Relaxed structures from a DFT study of the aqueous cleavage of the Ge-H bond of GeH2(SiH3)-H (a cluster model of SiGe) by F⁻ with NH4⁺; 3 further explicit waters, its parts already together

They can include metastable forms and fragments. Learned potentials proposed many of the starting structures.

The reactants' complex (1 F, 1 Ge, 16 H, 1 N, 3 O and 1 Si atoms, singlet), relaxed in B3LYP-D4 in a continuum of water:
23
pbc="F F F"
Si -0.683 -1.224 2.325
Ge -0.654 1.147 2.033
H -1.835 1.607 1.155
F 1.845 -0.527 -1.743
N 0.399 1.646 -1.728
O 2.736 -0.654 0.711
O -2.035 0.155 -1.559
O -0.316 -1.951 -1.918
H -1.968 -1.634 2.952
H 0.429 -1.648 3.214
H -0.55 -1.924 1.024
H -0.77 1.854 3.4
H 0.654 1.617 1.363
H 1.064 0.81 -1.754
H -0.573 1.269 -1.672
H 0.505 2.221 -2.568
H 0.59 2.219 -0.899
H 2.393 -0.602 -0.221
H 2.347 0.114 1.155
H -2.309 0.19 -0.629
H -1.491 -0.67 -1.638
H 0.55 -1.456 -1.838
H -0.33 -2.559 -1.164

The products' complex (1 F, 1 Ge, 16 H, 1 N, 3 O and 1 Si atoms, singlet), relaxed in B3LYP-D4 in a continuum of water:
23
pbc="F F F"
Si -0.354 1.436 1.015
Ge -0.884 0.452 -1.089
H -0.145 4.098 -1.319
F -2.532 -0.415 0.302
N -1.231 -2.371 1.373
O 2.62 -0.15 -0.884
O 0.581 1.012 -2.197
O 1.551 -2.022 0.828
H -1.468 2.31 1.466
H -0.129 0.391 2.046
H 0.877 2.27 0.935
H -0.63 -1.04 -1.333
H -2.07 1.04 -1.873
H -1.341 -2.373 2.392
H -1.551 -3.274 1.009
H -0.221 -2.244 1.139
H -1.813 -1.573 0.941
H 3.075 0.534 -0.369
H 1.92 0.339 -1.402
H -0.807 3.794 -1.54
H 0.644 1.979 -2.229
H 1.907 -1.344 0.2
H 2.002 -2.846 0.59
